formula  symmetry  system  functional  remark  result
intermetallic CoPt$_6$Pd$_5$  Cmmm, No. 65  on the lattice of CoPt6Ni5  DFT (r2SCAN)  -  calculated E$_{gap}$ 0.0 eV
tetragonal InTe  -  +0.8% uniaxial strain along [001]  BEEF-vdW  -  median optical transition energy 2.743 eV; strain energy 0.292 meV/atom; applied uniaxial stress (σ > 0 for tension) 0.335 GPa
barium copper selenide (BaCu$_2$Se$_2$)  Pnma, No. 62  -1.2% biaxial strain in the (001) plane  MACE-MPA-0 (machine-learned potential)  -  strain energy 1.854 meV/atom; mean biaxial stress (tension positive) -1.127 GPa
HfPd2NiGe2  P-4m2  -  OFR2  doubtful: it includes the strain energy of another functional's geometry  ΔH$_f$ -0.3 eV atom⁻¹
post-perovskite Fe$_2$O$_3$  Cmcm, No. 63  -2.4% biaxial strain in the (010) plane  PET-OMat-S (machine-learned potential)  -  strain energy 13.20 meV/atom; mean biaxial stress (tension positive) -9.279 GPa
niobium molybdenum selenide (NbMoSe$_4$)  Pmma, No. 51  -  HSE12  -  electronic density of states near the Fermi level (within about 0.4 eV) 0.328 states/eV per atom
Cs2TeCl4Br2  I4/mmm  -  DFT (PBEsol)  without LO-TO splitting  ω$_{max}$(Γ) 264 cm-1
C$_6$H$_4$F$_4$Br$_2$Bi$_2$  P$\bar{1}$, No. 2  -  r²SCAN+D3(BJ)-ATM  -  lowest zone-center optical phonon frequency (negative if imaginary) 24.91 cm-1